Computed values

compound	space group	system	theory	theoretical E_gap [eV]
MgRuRhSi	F-43m	-	DFT (r2SCAN)	0.00
orthorhombic InAlPAs	Pmm2, no. 25	uniaxial strain ε = +0.75% along [001]	GW (G0W0 from HSE06)	1.88